[PBE+D3] HgZn4Te5 (space group Imm2, orthorhombic): calculated energy gap = 0.68 eV